Computed values

At the r²SCAN+U level, neutral Va_V in Ca3O4V [Pm-3m] shows a vacancy-induced Δμ_tot of 1 Bohr magnetons.
At the r²SCAN level, As4MoTe4W [Pmma] shows an ε_∞ (r2SCAN) of 13.51.
According to r²SCAN, AlCuLiY [F-43m] has an enthalpy of formation of -0.35 eV atom⁻¹.
According to r²SCAN+U, O7PbV2 [Pa-3] has a crystal density of 3.88 g/cm³ and an energy above the lowest-energy combination of other phases of 60 meV/atom.
At the r²SCAN+rVV10 level, AsI2LiMg2 [P-3m1] shows a cell volume per atom of 27.9 Å^3/atom.
At the r²SCAN level, Ag2Ba3O5 [Immm] shows a crystal density of 6.68 g/cm³, an energy above the lowest-energy combination of other phases of 5 meV/atom, a cohesive energy of the solid of 4.47 eV atom⁻¹ and a DOS at E_F of 0.18 per eV per atom.
At the r²SCAN level, AgBa3Cu2F3S3 [Pmmn] shows a crystal density of 5.60 g/cm³, an energy above the lowest-energy combination of other phases of 19 meV/atom and a cohesive energy of the solid of 4.62 eV atom⁻¹.
At the r²SCAN level, Ce3La2N6 [C2/m] shows a modulus of rigidity (G) of 42 GPa and a modulus of elasticity of 111 GPa.